Calculated properties

| crystal | system | functional | remark | result |
|---|---|---|---|---|
| the aqueous oxidation of the Si-Si bond of Si(SiH3)(PH2)(OH)-SiH3 (a cluster model of silicon with phosphorus) by HO2⁻ | 3 further explicit waters, etchant at 1 mol/L, multistep oxidation | LC-ωPBE-D3(BJ)/SMD//B3LYP-D4 | this method missed its lab check | Gibbs energy of the reactant complex relative to the separated reactants (25 °C) -16.7 kJ/mol; Gibbs energy of the first transition state relative to the separated reactants (Si-O forms, 25 °C) 22.7 kJ/mol; Gibbs energy of the intermediate relative to the separated reactants (adduct, 25 °C) 8.2 kJ/mol; Gibbs energy of the second transition state relative to the separated reactants (Si-O forms, Si-Si breaks, O-O breaks and H transfer, 25 °C) 44.8 kJ/mol; Gibbs energy of the product complex relative to the separated reactants (25 °C) -530.8 kJ/mol |
| the aqueous cleavage of the Ga-P bond of Ga(OH)2(H2O)-PH2 (a cluster model of GaP) by acid hydrolysis with H3O⁺ | 2 further explicit waters, etchant at 1 mol/L, hydrolysis | r2SCAN-D4/SMD//B3LYP-D4 | this method missed its lab check; includes the metal's uptake of water; the metal may hold too few waters | Gibbs energy of the reactant complex relative to the separated reactants (25 °C) -31.4 kJ/mol; Gibbs energy of the first transition state relative to the separated reactants (3 H transfers, 25 °C) 23.5 kJ/mol; Gibbs energy of the product complex relative to the separated reactants (25 °C) -19.4 kJ/mol |